Calculations on the hexagonal TaRu5 (10-10) surface [P-62m] (d_slab = 16.4 Å) with DFT-PBEsol yield a calculated band gap of 0.0 eV.
With hybrid DFT (HSE06), we obtain for marcasite-type RuN2 a density of states within about 0.4 eV of the Fermi level of 0.232 states/eV per atom.
With DFT (r2SCAN), we obtain for CaMgCo3O8 [Cm] a density of 4.546 g/cm³, a mean distance to the nearest neighbour of 1.888 Å, a lattice constant a of 10.40 Å, a lattice constant b of 5.677 Å, a lattice constant c of 4.836 Å and a β of the conventional cell of 109.2 °.
Calculations on Mn substituting for Ni (4-fold site) in CaLa2Ni4Ga2 [C2/m] (1 in 12) with DFT (r2SCAN) yield a lattice constant a of 10.33 Å, a lattice constant b of 4.206 Å, a lattice constant c of 8.221 Å, a mean distance from the doped site to its 4 nearest neighbours of 2.599 Å and a change in volume per atom of 1.512 %.